DFT results

When the reaction HfCl4 → HfCl3* + Cl* at a full inhibitor layer of (dimethylamino)trimethylsilane (bound by SiMe3(NMe2) + H* → SiC3H9* + C2H7N; 2.5 per nm²) on amorphous HfO2 with 6.7 OH per nm² (1.19 nm² cell) is calculated with optB88-vdW//r²SCAN+rVV10 (remark: not checked against measurements; one patch of a glass that a learned potential made), the reaction energy from the separated reactants to the adsorbed products is -1.15 eV. We ran LAK on r²SCAN geometries on an In atom (with a share of the trapped electrons; neighbours O at 2.19, 2.30, 2.37 and 2.56 Å; nearest metal Zn at 2.87 Å; 2.26 Å from the defect) at an O vacancy holding one H (charge -1; as H on metal; the missing O was bonded to 2 In and 2 Zn; nearest metals Zn at 1.6 Å, Zn at 2.2 Å, In at 2.3 Å, In at 2.6 Å and Zn at 3.1 Å) in amorphous InGaZnO4 (remark: such values missed their lab check, which had only other elements; a learned potential made the glass; it may ionize in a larger cell; metals trap two of the electrons, and in HSE06 such forms are almost never as stable as charge +1; includes a lasting rearrangement of the glass) and found that its QCC C_Q for In-115 is -265 MHz and its η_Q is 0.35. When the reaction HfCp(OMe)3 → C8H13HfO3* + H* (by C-H scission; HfCp(OMe)3 = (cyclopentadienyl)trimethoxohafnium) at a full inhibitor layer of bis(dimethylamino)dimethylsilane (bound by SiMe2(NMe2)2 → SiC6H17N2* + ½ H2; 1.9 per nm²) on bare Ru(0001) (1.57 nm² cell, gas at 10 Pa) is calculated with transition-state theory on rev-vdW-DF2//r²SCAN+rVV10 (remark: not checked against measurements; an unconfirmed saddle; with estimated vibrations), the Arrhenius activation energy of the reaction from the adsorbed state at 250 °C is 0.93 eV, the log k (base 10, k in s⁻¹) for the surface reaction from the adsorbed state at 250 °C is -0.6, the log k_b (base 10, backward reaction, s⁻¹) at 250 °C is 8.5 and the log10 of the reaction probability at 250 °C is -14.2. When Mo(CO)4 on tetragonal MoSi2(112) with Si termination is calculated with rev-vdW-DF2 (remark: this method missed its lab check; some starts fell apart, so it may be short-lived), the formation energy (reference phases: Mo(s), CH4(g), H2O(g), H2(g)) is 6.00 eV. When Si_Pd-V_Pd pair in Pd2Si (P-62m) is calculated with DFT-r2SCAN (remark: not checked against measurements; its lowest form is 2 × Pd vacancy plus Si interstitial; the vibrations may not be converged with the k-points; a lower path may exist; may depend on the cell's size; the crystal distorts easily, so it may depend on the cell; may be far off, as the crystal is nearly unstable), the attempt frequency ν* along the c axis (Vineyard) is 600 THz. We ran DFT-HSE06 on v_N–v_B in c-BN (charge +1, spin 1/2, about Cs symmetry, nucleus: N with 4 B at 1.56 to 1.59 Å, 2.45 Å from the atom with the most spin) and found that its p-orbital spin population in the atom's PAW sphere is 0.028 electrons. When Ta2Se8I (I422) (r2SCAN structure) is calculated with LAK (remark: without dispersion, so weakly bound layers or chains may lie too far apart), the ballistic conductance per unit area across the (001) plane is 0.126 ×10¹⁵ S/m², the ballistic conductance per unit area across the (100) plane is 0.0101 ×10¹⁵ S/m², the ballistic conductance per unit area across the (110) plane is 0.0113 ×10¹⁵ S/m², the ballistic conductance per unit area across the (101) plane is 0.0756 ×10¹⁵ S/m² and the ballistic conductance per unit area across the (111) plane is 0.0591 ×10¹⁵ S/m². We ran DD-r²SCAN on a Ge_N center in wurtzite AlN (P6_3mc) (net spin 1 μB at charge 0 and 0 μB at charge -1) (remark: such values missed their lab check) and found that its Franck–Condon relaxation energy in charge state 0 after a vertical transition from charge state -1 is 0.73 eV, its Huang–Rhys factor S for relaxation in charge state 0 from the geometry of charge state -1 is 14, its accepting-mode phonon energy ħΩ for charge state 0, along the 0/-1 configuration coordinate is 42 meV, its Franck–Condon relaxation energy in charge state -1 after a vertical transition from charge state 0 is 0.74 eV, its Huang–Rhys factor S for relaxation in charge state -1 from the geometry of charge state 0 is 14 and its accepting-mode phonon energy ħΩ for charge state -1, along the 0/-1 configuration coordinate is 43 meV. When the gas-phase dissociative ionization e⁻ + AlHMe → AlH⁺ + CH3 + 2 e⁻ is calculated with B2GP-PLYP-D3(BJ)//ωB97X-D3(BJ) (remark: not checked against measurements), the E_th (thermochemical, 0 K) is 10.05 eV. When a freestanding 1.88 nm (110) film of Nb (Im-3m) (8 atomic layers) is calculated with DFT-r2SCAN (remark: not checked against measurements), the energy per atom relative to the bulk crystal at 0 K is 0.266 eV/atom and the surface excess energy based on nominal area at 0 K is 2.19 J m-2. We ran HISS on O-site vacancy in 2:1 Ga:Zn amorphous oxide (cation atomic ratio) (168-atom sample no. 4, Fermi level at the conduction band minimum, against ½O2) (remark: a learned potential made the glass; not checked against measurements) and found that its ΔE_f of the most stable configuration among the sites, q = +2 is 4.66 eV and its ΔE_f of the most stable configuration among the sites, q = 0 is 3.30 eV. When the reaction SiI2CH3* → CH3* + SiI2* on Si-terminated tetragonal WSi2(112) is calculated with harmonic transition-state theory on rev-vdW-DF2 (remark: this method missed its lab check on barriers; only an estimate, as no saddle converged), the base-10 logarithm of the forward reaction rate constant in s⁻¹ at 200 °C is 2.7, the base-10 logarithm of the forward reaction rate constant in s⁻¹ at 300 °C is 4.4 and the base-10 logarithm of the forward reaction rate constant in s⁻¹ at 400 °C is 5.6. When the elementary step CH2CNC* + * → CH2C* + CN* on Rh(111) is calculated with rev-vdW-DF2 (remark: this method missed its lab check), the transition-state energy relative to the adsorbed reactant is 0.56 eV. When Lu2AlSi2 (Immm) (r2SCAN structure, axes a < b < c) is calculated with LAK + Boltzmann transport with a constant mean free path (remark: not checked against measurements), the transverse Lorentz-force magnetoresistance Δρ/ρ (mean over three axes, B × MFP = 100 T nm) is 1.4 %, the transverse Lorentz-force magnetoresistance Δρ/ρ (mean over three axes, B × MFP = 1000 T nm) is 37 %, the longitudinal orbital magnetoresistance Δρ/ρ at Bℓ = 100 T nm, averaged over three axes is 0.61 % and the longitudinal orbital magnetoresistance Δρ/ρ at Bℓ = 1000 T nm, averaged over three axes is 13 %. We ran DFT-r2SCAN on an In atom (bonded to 5 O; to 6 O without the defect; 2.57 Å from the defect) at an O vacancy (charge +2; the missing O was bonded to 4 In; nearest metals In at 2.2 Å, In at 2.5 Å, In at 2.6 Å, In at 2.6 Å and Zn at 2.9 Å) in amorphous In-Zn oxide (In:Zn = 1:3) (remark: such values missed their lab check, which had only other elements; a learned potential made the glass) and found that its QCC C_Q for In-115 is 367 MHz and its η_Q is 0.20. We ran optB88-vdW//r²SCAN+rVV10 on (1-ethyl-1,4-cyclohexadiene)(ethylbenzene)ruthenium adsorbed on a full inhibitor layer of butanal (bound by butanal → C4H7O* + ½ H2; 5.6 per nm²) on clean (100)-oriented TiN surface (1.78 nm² cell) (remark: not checked against measurements; its electronic state is in doubt) and found that its molecular adsorption energy, E(surface + molecule) − E(surface) − E(molecule) is -0.86 eV.